First-principles data

orthorhombic Sn₂Ge₅C (Cmm2, No. 35) (ε_biax = +1.6% in the (100) plane, all other strains zero) was studied in GFN1-xTB (tight binding), where its ΔE vs. the undeformed cell equals 6.565 meV per atom and its direction-averaged in-plane stress σip (positive for tension) equals 2.768 GPa.

Ca5Se4Te (I4/m) (-1% biaxial strain in the (001) plane) was studied in WC, where its ΔE vs. the undeformed cell equals 2.212 meV per atom and its direction-averaged in-plane stress σip (positive for tension) equals -1.323 GPa.

monoclinic HfK₂Cl₂I₄ (C2/m, No. 12) (+2.4% strain along the [001] axis, no transverse cell relaxation) was studied in SevenNet-0 (machine-learned potential), where its ΔE vs. the undeformed cell equals 1.004 meV per atom and its σ_uniaxial (tensile > 0) equals 0.331 GPa.

YTeBr (Pmmn) (-1% biaxial strain in the (001) plane) was studied in DFT-LDA, where its ΔE vs. the undeformed cell equals 2.076 meV per atom and its direction-averaged in-plane stress σip (positive for tension) equals -1.048 GPa.

monoclinic InSbSeTe₂ (C2/m, No. 12) (+1% [010] uniaxial strain) was studied in HSE06+D3(BJ), where its ΔE vs. the undeformed cell equals 0.517 meV per atom and its σ_uniaxial (tensile > 0) equals 0.606 GPa.

fergusonite LaNbO4 (C2/c) (+1% biaxial strain in the (010) plane) was studied in DFT (PBEsol), where its ΔE vs. the undeformed cell equals 2.212 meV per atom and its direction-averaged in-plane stress σip (positive for tension) equals 2.579 GPa.

Within MACE-MPA-0 (machine-learned potential), ScCdNi4 (F-43m) (+2% uniaxial strain along [001]) is found to have a ΔE vs. the undeformed cell of 2.398 meV per atom and a σ_uniaxial (tensile > 0) of 2.785 GPa.

tetragonal Ni₂BaP₂ (I4/mmm, No. 139) (ε_biax = +3.6% in the (001) plane, all other strains zero) was studied in CHGNet 0.3.0 (machine-learned potential), where its ΔE vs. the undeformed cell equals 19.16 meV per atom and its direction-averaged in-plane stress σip (positive for tension) equals 4.140 GPa.

rhombohedral AlZnSbTe (R3m, No. 160) (+2% strain along the [1-100] axis, no transverse cell relaxation) was studied in DFT (PBEsol), where its ΔE vs. the undeformed cell equals 3.167 meV per atom and its σ_uniaxial (tensile > 0) equals 1.752 GPa.

Within PET-OMat-S (machine-learned potential), orthorhombic Al₃InN₄ (Amm2, No. 38) (-2.4% [100] uniaxial strain) is found to have a ΔE vs. the undeformed cell of 5.888 meV per atom and a σ_uniaxial (tensile > 0) of -6.687 GPa.

Within PET-OMAD-S (machine-learned potential), AlPS4 (I-4) (-3% biaxial strain in the (001) plane, other dimensions held) is found to have a ΔE vs. the undeformed cell of 6.308 meV per atom and a direction-averaged in-plane stress σip (positive for tension) of -1.569 GPa.

Within rVV10, Pt5S3Se5Te2 (P3m1) (-3% biaxial strain in the (0001) plane, other dimensions held) (remark: doubtful: two programs disagree under rVV10) is found to have a ΔE vs. the undeformed cell of 26.36 meV per atom.